Simulation summary

1. Ga₄Te₂SeS (space group P3m1): PBE+D3(BJ) mean NN distance 2.502 Å, a-axis lattice constant 3.899 Å, cell parameter along the c axis 16.15 Å, mean bond length between the Ga site and its 4 nearest neighbours 2.530 Å
2. AgInAsCl (space group I2₁2₁2₁), -1.5% biaxial strain in the (001) plane, other dimensions held: DFT (PBEsol) mean NN distance 2.556 Å, d_min(Cl–first shell) 2.677 Å, maximum distance from Cl to its first-shell neighbors 2.739 Å
3. Pb2AsF (space group Pmn21), on the lattice of Sn2AsF: rev-vdW-DF2 mean NN distance 2.574 Å, mean first-shell distance at the Pb site 2.613 Å
4. Mg₂Zn₂SSe₃ (space group Pm), on the lattice of Cd2Zn2SSe3: DFT (r2SCAN) mean NN distance 2.470 Å, mean bond length between the Mg site and its 4 nearest neighbours 2.557 Å
5. Ga₂NAs (space group P3m1), on the lattice of Ga2NP: DFT (PBEsol) mean NN distance 2.050 Å, mean bond length between the As site and its 4 nearest neighbours 2.318 Å
6. LaNi₂Zn (space group P6₃/mmc), +2.4% biaxial strain in the (0001) plane, other dimensions held: DFT (PBEsol) mean NN distance 2.635 Å, d_min(La–first shell) 2.975 Å, maximum distance from La to its first-shell neighbors 3.398 Å
7. β-K₂Hg₃Ge₂S₈, +3% uniaxial strain along [100], other dimensions held: DFT (PBEsol) mean NN distance 2.392 Å, d_min(S–first shell) 2.180 Å, maximum distance from S to its first-shell neighbors 2.431 Å
8. Sb2SeS2, sheet: DFT (PBE) mean NN distance 2.503 Å, geometric thickness (center to center of the outermost atoms) 3.174 Å, a-axis lattice constant 4.542 Å, unit-cell parameter b 13.17 Å, mean bond length between the Sb site and its 3 nearest neighbours 2.535 Å
9. Ga₃InAlN₅ (space group Cm), on the lattice of Sc3InAlN5: DFT (r2SCAN) mean NN distance 2.033 Å, mean bond length between the Ga site and its 6 nearest neighbours 2.249 Å
10. InGa₅N₆ (space group Cm), on the lattice of InAl5N6: DFT (r2SCAN) mean NN distance 1.911 Å, mean bond length between the Ga site and its 4 nearest neighbours 1.914 Å
11. BeCdO₂ (space group P3m1), on the lattice of BeZnO2: DFT (PBE) mean NN distance 1.683 Å, mean bond length between the Cd site and its 4 nearest neighbours 2.049 Å
12. CdZn₄S₄Se (space group R3m), +4.5% shear strain between [1-100] and [0001]: DFT (PBE) mean NN distance 2.395 Å, d_min(Zn–first shell) 2.358 Å, maximum distance from Zn to its first-shell neighbors 2.475 Å
13. SnWO₅ (space group Pmn2₁), -4.5% biaxial strain in the (010) plane, other dimensions held: DFT (r2SCAN) mean NN distance 1.846 Å, d_min(Sn–first shell) 1.923 Å, maximum distance from Sn to its first-shell neighbors 1.966 Å
14. MoCo₉ (space group P-6m2), +1.6% biaxial strain in the (0001) plane, other dimensions held: DFT (PBEsol) mean NN distance 2.458 Å, d_min(Co–first shell) 2.445 Å, maximum distance from Co to its first-shell neighbors 2.629 Å
15. ScInN2 (space group R-3m), +3.6% biaxial strain in the (0001) plane, other dimensions held: DFT (PBEsol) mean NN distance 2.319 Å, d_min(Sc–first shell) 2.300 Å, maximum distance from Sc to its first-shell neighbors 2.300 Å
16. HfGeTi₂O₈ (space group Pmm2), -3% biaxial strain in the (001) plane, other dimensions held: r2SCAN+rVV10 mean NN distance 1.860 Å, d_min(Ti–first shell) 1.804 Å, maximum distance from Ti to its first-shell neighbors 1.916 Å